Computed values

crystal	case	method	remark	shortest distance from the molecule's Cl to the surface's Si [Å]	height of the precursor's Si above the undisturbed layer's top heavy atom [Å]	net Bader charge of the adsorbed molecule [e]
amorphous SiO2 surface with an OH density of 4.1 nm⁻²	Si2Cl6 adsorbed on a full inhibitor layer of (dimethylamino)trimethylsilane (bound by SiMe3(NMe2) + H* → SiC3H9* + C2H7N; 2.8 per nm²), less one molecule per cell,, 1.45 nm² cell	r2SCAN+rVV10	one patch of a glass that a learned potential made; the slab has a lower form	3.66	1.6	0.01